## CuP2 (copper diphosphide) (P2_1/c), (1 1 1) surface plane
r²SCAN results
surface energy: 0.77 J/m2

## GaAl2As3 (P3m1)
r²SCAN results
net magnetic moment: 0.00 μB/atom

## W5Si3-type pentavanadium trisilicide
r²SCAN results
density: 5.48 g/cm³
energy above competing phases: -74 meV/atom
cohesive energy: 5.29 eV/atom
states at Fermi level: 0.58 per eV per atom
measured: density = 5.321 g/cm³ (X-ray)

## MgSnP2 (I-42d)
r²SCAN+rVV10 results
shear modulus: 29 GPa
Young's modulus: 75 GPa